Simulation summary

formula  symmetry  functional  remark  ΔEf [eV atom⁻¹]  experimental value
monoclinic CsK3Au2As2  Pm  DFT-r2SCAN  -  -0.61  -
NbMoCo2  Cmmm  DFT-r2SCAN  -  0.12  -
monoclinic In2Al2N3Sb  C2  PET-OMAD-S (machine-learned potential)  -  -0.28  -
tetragonal MgSc3Co2  P4/mmm  WC  doubtful: it includes the strain energy of another functional's geometry  -0.27  -
orthorhombic CsMgCuSe2  Cmme  DFT-HSE06  -  -1.11  -
orthorhombic ZrTi2O  Imma  SevenNet-l3i5 (machine-learned potential)  doubtful: the cells may differ in a second way, such as a distortion that only some of them made, so their differences needn't come from the stated change  -1.36  -
monoclinic Ag2Ga2S3Se  C2  r2SCAN+rVV10  doubtful: it includes the strain energy of another functional's geometry  -0.62  -
orthorhombic TiRh  Cmmm  RPA@r2SCAN  -  -0.76  TiRh (phase not stated): formation enthalpy -143 kJ/mol (calorimetry at 1400 K, high-temperature mixing calorimetry)